r2SCAN gives N on P's site next to Si on Ga's site in zinc-blende GaP (F-43m) (charge 0, C3v symmetry, atom: the defect's Si, with 1 N and 3 P as neighbours) a largest wavenumber from the one-atom partial Hessian (rest of the lattice frozen) of 385 cm-1, a second-highest vibrational wavenumber from the single-atom partial Hessian (all other atoms frozen) of 337 cm-1 and a lowest principal Einstein frequency of the atom with the rest of the lattice held fixed of 337 cm-1. r2SCAN predicts that a N_O-Zn_In pair in c-indium oxide (charge -1, C1 symmetry, atom: the defect's N, with 3 In and 1 Zn as neighbours) has a largest wavenumber from the one-atom partial Hessian (rest of the lattice frozen) of 645 cm-1, a second-highest vibrational wavenumber from the single-atom partial Hessian (all other atoms frozen) of 483 cm-1 and a lowest principal Einstein frequency of the atom with the rest of the lattice held fixed of 298 cm-1. r2SCAN gives a F_O-V_Hf pair in zircon-type hafnium silicate (charge -1, C1 symmetry, atom: the defect's O, with 1 O, 1 Si and 1 Hf as neighbours) a largest wavenumber from the one-atom partial Hessian (rest of the lattice frozen) of 693 cm-1, a second-highest vibrational wavenumber from the single-atom partial Hessian (all other atoms frozen) of 612 cm-1 and a lowest principal Einstein frequency of the atom with the rest of the lattice held fixed of 324 cm-1. r2SCAN predicts that a Be_In-Sn_In pair in zincblende indium phosphide (charge 0, Cs symmetry, atom: the defect's Be, with 4 P as neighbours) has a largest wavenumber from the one-atom partial Hessian (rest of the lattice frozen) of 428 cm-1, a second-highest vibrational wavenumber from the single-atom partial Hessian (all other atoms frozen) of 418 cm-1 and a lowest principal Einstein frequency of the atom with the rest of the lattice held fixed of 378 cm-1. HSE06 at r²SCAN's lattice predicts that a Be_Al-Hf_Al pair in wurtzite aluminum nitride (No. 186) (charge +1, C1 symmetry, atom: the defect's Be, with 3 N as neighbours) has a largest wavenumber from the one-atom partial Hessian (rest of the lattice frozen) of 702 cm-1. r2SCAN predicts that Al on Zr's site next to N on O's site in monoclinic ZrO2 (P21/c) (charge +2, at a 3-fold site of O, C1 symmetry, atom: the defect's Al, with 4 O and 1 N as neighbours) has a largest wavenumber from the one-atom partial Hessian (rest of the lattice frozen) of 516 cm-1, a second-highest vibrational wavenumber from the single-atom partial Hessian (all other atoms frozen) of 456 cm-1 and a lowest principal Einstein frequency of the atom with the rest of the lattice held fixed of 408 cm-1. r2SCAN predicts that La on Hf's site next to interstitial H in HfO2 (Pca21) (charge -2, C1 symmetry, atom: the defect's H, with 2 Hf, 5 O and 1 La as neighbours) has a largest wavenumber from the one-atom partial Hessian (rest of the lattice frozen) of 1470 cm-1, a second-highest vibrational wavenumber from the single-atom partial Hessian (all other atoms frozen) of 1159 cm-1 and a lowest principal Einstein frequency of the atom with the rest of the lattice held fixed of 1123 cm-1. r2SCAN predicts that a Hf_Al-N_O pair in rhombohedral lanthanum aluminate (charge +2, C1 symmetry, atom: the defect's N, with 1 O, 1 Al, 1 Hf and 3 La as neighbours) has a largest wavenumber from the one-atom partial Hessian (rest of the lattice frozen) of 796 cm-1, a second-highest vibrational wavenumber from the single-atom partial Hessian (all other atoms frozen) of 490 cm-1 and a lowest principal Einstein frequency of the atom with the rest of the lattice held fixed of 432 cm-1. r2SCAN gives the point defect Si_Ge in alpha-quartz germanium dioxide (charge 0, C2 symmetry, atom: the defect's Si, with 4 O as neighbours) a largest wavenumber from the one-atom partial Hessian (rest of the lattice frozen) of 687 cm-1, a second-highest vibrational wavenumber from the single-atom partial Hessian (all other atoms frozen) of 654 cm-1 and a lowest principal Einstein frequency of the atom with the rest of the lattice held fixed of 644 cm-1. r2SCAN gives a N_O-N_O pair in corundum (alumina) (charge +1, C1 symmetry, atom: one of the defect's two N, with 1 N and 3 Al as neighbours) a largest wavenumber from the one-atom partial Hessian (rest of the lattice frozen) of 732 cm-1, a second-highest vibrational wavenumber from the single-atom partial Hessian (all other atoms frozen) of 636 cm-1 and a lowest principal Einstein frequency of the atom with the rest of the lattice held fixed of 595 cm-1. r2SCAN predicts that a B_Si-O_i pair in 4H-silicon carbide (No. 186) (4H polytype, charge 0, C1 but nearly Cs symmetry, atom: the defect's B, with 1 O and 2 C as neighbours) has a largest wavenumber from the one-atom partial Hessian (rest of the lattice frozen) of 1007 cm-1, a second-highest vibrational wavenumber from the single-atom partial Hessian (all other atoms frozen) of 838 cm-1 and a lowest principal Einstein frequency of the atom with the rest of the lattice held fixed of 570 cm-1. RPBE at r²SCAN's lattice predicts that the point defect S_O in quartz (silica) (No. 154) (charge +1, C1 symmetry, atom: the defect's S, with 2 Si as neighbours) has a largest wavenumber from the one-atom partial Hessian (rest of the lattice frozen) of 396 cm-1.